First-principles data

At the PBE0-D3(BJ)//ωB97X-D3(BJ) level, the gas-phase formation of WO2(CH3S)Cl and HCl from WO2Cl2 and CH3SH by protonolysis (remark: the same calculation in ωB97M-V missed its lab check on activation energies) shows a 298 K activation enthalpy for the singlet channel measured from the separated-reactant asymptote of 38.2 kJ/mol.
According to PW6B95-D3(BJ)//ωB97X-D3(BJ), the homogeneous gas reaction RhH(PF3)4 + H → Rh(PF3)4 + H2 (abstraction by H) (remark: the same calculation in ωB97M-V missed its lab check on activation energies) has a H(TS) − H(separated reactants) at 298 K on the doublet (S = 1/2) surface of -3.4 kJ/mol.